Task: estimate the optB88-vdW//rev-vdW-DF2 result for the CH<sub>3</sub>I adsorbate on a Sc/Si-terminated ScSi(010) slab (bulk axes c < a < b) (remark: the same calculation in rev-vdW-DF2 missed its lab check on binding energies).
Answer: harmonic-oscillator adsorption free energy at 10 Pa, 200 °C 0.13 eV, harmonic-oscillator adsorption free energy at 10 Pa, 300 °C 0.34 eV and harmonic-oscillator adsorption free energy at 10 Pa, 400 °C 0.55 eV

Task: estimate the r²SCAN ΔSCF on r²SCAN+rVV10 geometries result for an O atom (bonded to C; O-C 1.15 Å) of intact adsorbed Mo(CO)6 on unfunctionalized (0001) face of hexagonal La<sub>2</sub>O<sub>3</sub> (adsorption density 0.83 nm⁻²) (remark: not checked against measurements; a bond of the surface opens).
Answer: initial-state part of the O 1s shift (relative to O bonded to C in gaseous hexacarbonylmolybdenum) -1.37 eV

Q: What does LAK on r²SCAN geometries give for an O atom (neighbours Ga at 1.84 Å (which has 4 O), In at 2.10 Å (6 O), In at 2.16 Å (5 O); 2.51 Å from the defect) at interstitial H (charge -1; as H on metal; nearest metals In at 1.8 Å, In at 1.9 Å, Ga at 2.6 Å, Ga at 3.0 Å and Ga at 3.1 Å) in a-InGaO (In:Ga = 1:2) (remark: such values missed their lab check; a learned potential made the glass; usually not the lowest form at this charge; includes a lasting rearrangement of the glass)?
A: The ¹⁷O quadrupole coupling constant (C_Q) is 4.75 MHz and the asymmetry parameter η of the electric field gradient tensor is 0.53.

Q: What does hybrid DFT (HSE06) give for the Co<sub>i</sub> defect in alpha-aluminum oxide in R-3c, no. 167 (charge 0, spin 1/2, about C1 symmetry, nucleus: Co with 4 O at 1.91 to 2.24 Å and 1 Al at 2.07 Å, part of the defect and with the most spin) (remark: not checked against measurements; this charge is never the stable one)?
A: The C<sub>Q</sub>(⁵⁹Co) is -117 MHz and the η<sub>Q</sub> is 0.37.